DFT results

[HISS+SOC] CaRh2GaSi (I4mm), at 15 GPa: volume = 16 Å³ per atom
[PBEsol] LaAuGa2Al4 (#123): lowest optical phonon at the zone centre (negative if imaginary) = 66.96 cm⁻¹, resistivity from phonons at 300 K (in the basal plane) = 25.95 μΩ cm, resistivity from phonons at 300 K (along c) = 37.99 μΩ cm, electron-phonon coupling constant λ = 0.330, electrons' mean free path at 300 K = 9.854 nm